Simulation summary

We ran RPBE on CsKH2F4 in I422 (remark: doubtful) and found that its hole effective mass (harmonic mean over directions) is 5.337 m₀. When Al₂NP in P3m1, no. 156 is calculated with DFT-PBEsol, the bulk modulus K is 117 GPa.